First-principles data

Formula, Case, Method, Remark, NQCC C_Q for Ga-71 [MHz], EFG asymmetry parameter η
a-InGaZnO4, "Ga atom (bonded to 4 O; 3.51 Å from the defect) at interstitial H (charge +1; as a hydroxyl; nearest metals Ga at 2.5 Å, Zn at 2.5 Å, Zn at 2.5 Å, Zn at 2.6 Å and Ga at 3.0 Å)", r2SCAN, such values missed their lab check; a learned potential made the glass, 9.4, 0.77